MnGe2 [#140] by r²SCAN → largest atomic moment 2.69 μB, magnetisation 0.00 T, size of the spin polarisation at Fermi level 0.00 %, lead of parallel spins over the best other order -18 meV per magnetic atom